| Compound | Space group | Case | Theory | Density of states within about 0.4 eV of the Fermi level [states/eV per atom] |
|---|---|---|---|---|
| Nb3TiC2Ge2 | P3m1 | neutral Ti-on-Nb antisite (site 2 of 3), 32-atom cell | r²SCAN | 0.463 |
| LaIr | P63/mmc | Ba substituting for La, 1 in 16 | GGA-PBEsol | 0.484 |